Computed values

PBEsol+DMFT at 600 K with a fixed double counting gives TiFeCoSn (R-3m) (double counting: fixed, kelvin: 600) a magnetic-ion character at the poorer band edge in DMFT, set to 0 if gapless or if a wide band determines the gap of 0.0 %.
r2SCAN+U predicts that brannerite-type manganese metavanadate has a min(donor d weight at VB edge, acceptor d weight at CB edge) of 43 %.